Calculated properties

r²SCAN with HSE06 band edges gives a Ca vacancy in Ca1 O6 Y2 Zr1 [R3] (in the growth that favours it most) (remark: further charges may be stable) a charge-state +2 formation energy (E_F at the VB maximum) of 1.90 eV, a charge-state +1 formation energy (E_F at the VB maximum) of 3.09 eV, a charge-state 0 formation energy (E_F at the VB maximum) of 4.53 eV, a charge-state -1 formation energy (E_F at the VB maximum) of 5.19 eV and a charge-state -2 formation energy (E_F at the VB maximum) of 6.95 eV.